crystal	space group	system	functional	remark	result
nickel monosilicide (NiSi)	Pnma, #62	defect pair of interstitial hydrogen and off-center carbon substituting for nickel, MnP type structure, 96-site supercell	r2SCAN	-	C-H distance (in the most stable configuration found) 1.08 Å
transition state of the gas-phase abstraction Rh(EtCp)(chd) + OH → Rh(cyclo[C(CH2CH2)CHCHCHCH])(chd) + H2O	-	doublet path; chd: 1,3-cyclohexadiene	ωB97X-D3(BJ)	-	C-H distance (breaking bond) 1.21 Å; C-H Mayer bond order (breaking bond) 0.69; O-H distance (forming bond) 1.33 Å; O-H Mayer bond order (forming bond) 0.38
bimolecular gas-phase abstraction step H + Sn(CH$_{3}$)$_{4}$ → Sn(CH$_{2}$)(CH$_{3}$)$_{3}$ + H$_{2}$	-	-	ωB97X-D3(BJ)	-	C-H distance (reacting bond in the first reactant) 1.10 Å; C-H Mayer bond order (reacting bond in the first reactant) 0.95; Hirshfeld charge on the Sn in the first reactant 0.52 e; Hirshfeld charge on the C at the reaction site in the first reactant -0.26 e
oxidative addition reaction CoCl$_{2}$ + CH$_{4}$ → CoH(CH$_{3}$)Cl$_{2}$ in the gas phase	-	-	ωB97X-D3(BJ)	spin-contaminated; a species has a lower, rearranged form	C-H distance (broken bond, in the product) 2.59 Å; C-H Mayer bond order (broken bond, in the product) 0.02; Co-C distance (new bond in the product) 1.91 Å; Co-C Mayer bond order (new bond in the product) 0.94; Co-H distance (new bond in the product) 1.42 Å; Co-H Mayer bond order (new bond in the product) 0.88